Computed values

At the r²SCAN+rVV10 level, the reaction N2H4 → NHNH2* + H* (dissociative adsorption) on clean Ge(100)-p(2×2) with buckled dimers (1.28 nm² cell) shows a zero-point energy correction to the activation energy from the adsorbed state of -0.21 eV, a change in the transition-state energy on including ZPE, versus separated reactants of -0.12 eV, a ZPE correction to the adsorption energy of the unreacted adsorbed state of 0.09 eV and a ZPE correction to the reaction energy, separated reactants → product of -0.08 eV.